Formula	Space group	Theory	Lowest ω_opt(Γ) (< 0 if imaginary) [1/cm]
Ni-Ru-Co compound NiRu3Co4	#21	GGA-PBEsol	121.4